Simulation summary

Calculations on a 2D sheet of MgSn<sub>5</sub>O<sub>6</sub> (space group Pmm2) (layer count 1) with r²SCAN+D3(BJ) yield a ⟨d<sub>NN</sub>⟩ of 2.122 angstrom, a vertical distance between the top and bottom atoms of 2.437 angstrom, a unit cell dimension a of 3.857 angstrom and a lattice parameter b of 11.17 angstrom.

Calculations on the neutral Ru<sub>Sc</sub> defect in ScRu (space group R-3m) ((111) biaxial strain ε = +2%, 32-atom cell, Sc-rich limit) with SevenNet-0 (machine-learned potential) yield a ΔE<sub>f</sub> of 3.47 eV.

With HSE06@PBE, we obtain for the (110) surface of 3C-SiC (space group F-43m) (15.4 Å film, hydrogen-capped) a CBM depth below vacuum of 3.07 eV.

Calculations on Li<sub>4</sub>Hf<sub>2</sub>MoWO<sub>12</sub> (space group C2) with MACE-MPA-0 (machine-learned potential) yield a Γ-point frequency of the computational cell's topmost phonon branch of 739.3 1/cm.

With DFT-LDA, we obtain for a sheet of SnGeS2Se2 (space group Pm) (1 layer) (remark: doubtful) a CBM depth below vacuum of 5.70 eV.

With DFT (PBE), we obtain for Sc<sub>5</sub>InN<sub>6</sub> (space group P2/m) a unit cell dimension a of 5.576 angstrom, a lattice parameter b of 3.223 angstrom and a c-axis lattice parameter of 7.873 angstrom.

Calculations on the neutral In<sub>i</sub> defect in ordered In<sub>0.5</sub>Ga<sub>0.5</sub>Te (space group R-3m) (28 atoms per supercell) with PW91 yield an electronic density of states near the Fermi level (within about 0.4 eV) of 0.425 states/eV per atom.

With PBE+D2, we obtain for Al<sub>8</sub>C<sub>4</sub>S<sub>3</sub>O (space group R3m) an effective mass of electrons of 0.34 m₀.

Calculations on ordered In<sub>0.5</sub>Al<sub>0.5</sub>P (space group P-4m2) with DFT (PBEsol) yield a unit cell dimension a of 4.008 angstrom and a c-axis lattice parameter of 5.662 angstrom.

With r2SCAN meta-GGA, we obtain for the zinc-blende GaAs(110) surface (space group F-43m) (t<sub>film</sub> = 4.0 Å) (remark: doubtful: it includes the strain energy of another functional's geometry) a surface energy per unit area of 0.57 J m⁻². Experiment gives it a surface energy of 0.86 J/m² (zinc-blende, (110) face).

With DFT (PBEsol), we obtain for the ordered Si<sub>0.5</sub>Ge<sub>0.25</sub>Sn<sub>0.25</sub>(11-20) surface (space group R3m) (H-capped slab of thickness 4.1 Å) a computed VBM–CBM gap of 1.88 eV.

Calculations on the delta-TiN(110) surface (t<sub>film</sub> = 6.0 Å) with DFT (PBEsol) (remark: doubtful: it includes the strain energy of another functional's geometry) yield a surface energy per unit area of 3.03 J m⁻².

Calculations on InAl3N2P2 (space group Pm) with DFT-LDA (remark: doubtful: it includes the strain energy of another functional's geometry) yield an enthalpy of formation of -0.73 eV/atom.

With DFT (PBEsol), we obtain for the neutral C<sub>N</sub> defect in HfMoCN (space group P3m1) (36 atoms per supercell) an electronic density of states near the Fermi level (within about 0.4 eV) of 0.372 states/eV per atom.

With r²SCAN+D3(BJ), we obtain for the SrBiO<sub>2</sub>Cl(100) surface (space group Cmcm) (t<sub>film</sub> = 11.4 Å) an ionization potential of 6.15 eV.

With PET-OMat-S (machine-learned potential), we obtain for the InGaNAs(11-20) surface (space group R3m) (t<sub>film</sub> = 7.6 Å) a surface energy per unit area of 0.55 J m⁻².

Calculations on the Mn<sub>Mo</sub> defect in NiMoP<sub>2</sub> (space group P6<sub>3</sub>/mmc) (1 out of 8) with r2SCAN meta-GGA yield an electronic density of states near the Fermi level (within about 0.4 eV) of 0.320 states/eV per atom, a spin polarization P close to the Fermi level of 7.22 % and a maximum local spin moment of 2.591 μ_B.

Calculations on the TiNbSi<sub>4</sub>(110) surface (space group F222) (t<sub>film</sub> = 4.2 Å) with rev-vdW-DF2 yield a computed VBM–CBM gap of 0.00 eV.

With PBE+D3(BJ), we obtain for a 2D sheet of Hf<sub>2</sub>VSe<sub>6</sub> (space group C2/m) (layer count 1) a total magnetic moment per atom of 0.14 μB/atom.

Calculations on the TiPtSi<sub>2</sub>(010) surface (space group Pmc2<sub>1</sub>) (t<sub>film</sub> = 14.0 Å) with DFT-LDA yield a WF of 5.01 eV.

Calculations on SnSi<sub>2</sub>HfO<sub>8</sub> (space group Pmmm) with MACE-MPA-0 (machine-learned potential) yield a mean atomic volume of 10.2 Å3/atom.

Calculations on the LaPd<sub>2</sub>Zn(10-10) surface (space group P6<sub>3</sub>/mmc) (t<sub>film</sub> = 3.8 Å) with r2SCAN meta-GGA yield a WF of 3.19 eV.

Calculations on GeBiSbTe₄ (space group P2/m, #10) with DFT-LDA (remark: doubtful: it includes the strain energy of another functional's geometry) yield an enthalpy of formation of -0.14 eV/atom.

With PW91, we obtain for TlAlSe<sub>2</sub> (space group I4/mcm) (remark: doubtful: it includes the strain energy of another functional's geometry) an enthalpy of formation of -0.75 eV/atom.